First-principles data

| crystal | symmetry | method | volume per atom [A^3/atom] |
|---|---|---|---|
| Sc4Te4Se | P-1 | MACE-MPA-0 (machine-learned potential) | 26.5 |
| Ga2Ru8TaZr5 | P2/m | r2SCAN | 16.1 |